First-principles data

Ba2MgPd3Sb4 (barium magnesium palladium antimonide) (P-4m2, No. 115) was studied in r2SCAN+rVV10, where its ħω_p equals 3.36 eV, its vF,rms equals 5.70 ×10⁵ m/s, its ρ·λ equals 25.7 ×10⁻¹⁶ Ω m², its plasma frequency along the direction where it is lowest equals 2.15 eV, its maximum plasma frequency equals 3.83 eV and its resistivity scaling figure of merit ρλ for the best axis equals 20.2 ×10⁻¹⁶ Ω m².

BaCa2RuO5 (barium calcium ruthenium oxide) (Immm, No. 71) was studied in r²SCAN, where its mean Bader basin volume V_Bader of Ba equals 23.1 Å^3, its mean Bader basin volume V_Bader of Ca equals 11.8 Å^3, its mean Bader basin volume V_Bader of Ru equals 10.2 Å^3 and its mean Bader basin volume V_Bader of O equals 13.6 Å^3.

BaAu3Ga intermetallic (I4mm, No. 107) was studied in r²SCAN, where its K0 equals 70 GPa.

Within r²SCAN, LaYRh4Sn2 intermetallic (P-6m2, No. 187) is found to have a lightness in the CIE L*a*b* color space of 79, an a* coordinate in CIELAB color space of -3, a color parameter b* of 6 and a chroma C* of 7.

Ir4PtAl5 intermetallic (P4/mmm, No. 123) was studied in r²SCAN, where its N(EF) equals 0.17 per eV per atom.

Na2Co2(C2O4)3·2H2O (P21/c, No. 14) was studied in r2SCAN+U+rVV10 shifted to the HSE06 gap, where its principal index of refraction at λ = 589 nm with vibration direction 8° from c equals 1.53, its nb(589 nm) equals 1.66 and its n (λ = 589 nm, E nearly ⊥ bc) equals 1.70.

LaNiIrGa2 (P4/nmm) was studied in r²SCAN, where its N(EF) equals 0.49 per eV per atom.

La5Ag4Zn intermetallic (P4/mmm, No. 123) was studied in r²SCAN, where its lightness in the CIE L*a*b* color space equals 79, its a* coordinate in CIELAB color space equals -4, its color parameter b* equals 5 and its chroma C* equals 6.